DFT results

We ran harmonic transition-state theory on optB88-vdW//rev-vdW-DF2 on the elementary step HCOOH* → HCO* + OH* on Ru(10-15) at an O precoverage of 8.9 nm⁻² (slab area 1.35 × 10⁻¹⁴ cm² per cell) (remark: the same calculation in rev-vdW-DF2 missed its lab check on clean surfaces' barriers; the layer rearranges into a higher form than its reference, and a lower one may exist; the barrier may be too high, as the path starts above the reactants' lowest state; the search may have missed a lower arrangement of the layer) and found that its log10 of the backward rate constant in s⁻¹ (300 °C, per site at unit coverages) is 3.6.

We ran harmonic transition-state theory on rev-vdW-DF2 on the reaction Mo(PhEt)2* + O* → Mo(cyclo[C(CHCH3)CHCHCHCHCH])(PhEt)* + OH* on Mo(110) (PhEt: ethylbenzene) (remark: this method missed its lab check on barriers; an adsorbate's ring lies on the surface, and has nearly left its metal) and found that its log10 of the backward rate constant in s⁻¹ (300 °C, per site at unit coverages) is -19.2.

We ran harmonic transition-state theory on r2SCAN+rVV10//rev-vdW-DF2 on the Si2H6* → SiH3SiH2* + H* step on a NiSi(111) slab with Ni/Si termination and 1.3 iPr-amd per nm² already adsorbed (1.54 nm² cell, iPr-amd: N,N'-diisopropylacetamidinate) (remark: the same calculation in rev-vdW-DF2 missed its lab check on clean surfaces' barriers; the layer rearranges into a higher form than its reference, and a lower one may exist; the barrier may be far too high, as the top wasn't joined to the reactant; no saddle, as the path falls straight to the products) and found that its log10 of the backward rate constant in s⁻¹ (300 °C, per site at unit coverages) is -1.0.

When the reaction SiF4* → SiF3* + F* on Si-terminated IrSi(011) (axes b < a < c) precovered with 5.1 Cl per nm² (1.57 nm² cell) is calculated with harmonic transition-state theory on RPBE//rev-vdW-DF2 (remark: the layer rearranges into a higher form than its reference, and a lower one may exist), the log10 of the backward rate constant in s⁻¹ (300 °C, per site at unit coverages) is 2.1 and the log10 of the reaction probability per collision from the gas (300 °C, if the layer doesn't block it) is -25.9.

When the surface reaction CoCl2(ads) → CoCl(ads) + Cl(ads) on Co/Si-terminated CoSi(100) initially covered with 15.4 H adatoms per nm² (slab area 1.17 × 10⁻¹⁴ cm² per cell) is calculated with harmonic transition-state theory on r2SCAN+rVV10//rev-vdW-DF2 (remark: the same calculation in rev-vdW-DF2 missed its lab check on clean surfaces' barriers; the energy of spin polarization is rev-vdW-DF2's; the program warned about an electronic state; the barrier may be too high, as the path starts above the reactants' lowest state; the slab's lower magnetic state isn't used; may be off by tenths of an eV, from the treatment of spin), the log10 of the backward rate constant in s⁻¹ (300 °C, per site at unit coverages) is 6.1.

We ran harmonic transition-state theory on rev-vdW-DF2 on TiCl(ads) → Ti(ads) + Cl(ads) on mixed Si/Ti-terminated Ti5Si3(0001) (remark: this method missed its lab check on barriers; the program warned about an electronic state) and found that its log10 of the backward rate constant in s⁻¹ (300 °C, per site at unit coverages) is 5.6.

We ran harmonic transition-state theory on rev-vdW-DF2 on the surface step MoOCl4* + SiI3* → MoOCl3* + SiClI3* on the silicon-terminated (110) face of Mo5Si3 (remark: this method missed its lab check on barriers; a bond is so stretched that an adsorbate may be little more than its pieces; a much lower path may exist; the path's real top is probably higher; only an estimate, as no saddle converged) and found that its log10 of the backward rate constant in s⁻¹ (300 °C, per site at unit coverages) is -18.4.

When CH3CH2CH3* → CH3CH2CH2* + H* on the Al-terminated Ni2Al3(10-11) surface is calculated with harmonic transition-state theory on RPBE//rev-vdW-DF2, the log10 of the backward rate constant in s⁻¹ (300 °C, per site at unit coverages) is 0.1 and the log10 of the reaction probability per collision from the gas (300 °C) is -13.6.